DFT results

With optB88-vdW//rev-vdW-DF2, we obtain for SiH4(a) → SiH3(a) + H(a) on Si-terminated TaSi2(10-12) predosed to a coverage of 9.2 Cl atoms/nm² (1.53 nm² cell) (remark: the same calculation in rev-vdW-DF2 missed its lab check on clean surfaces' barriers; the surface itself rearranges; an adsorbed state may be short-lived; the layer has a lower arrangement that the search missed; the layer rearranges into a higher form than its reference, and a lower one may exist; may include a further rebuilding of the surface; the layer is metastable) a forward activation barrier from the adsorbed reactant of 1.25 eV.
With RPBE//rev-vdW-DF2, we obtain for SiCl2* → SiCl* + Cl* on Rh(100) (remark: the saddle is mainly another motion than the bond's breaking) a forward activation barrier from the adsorbed reactant of 0.24 eV and a TS energy vs. gas-phase reactant of -2.40 eV.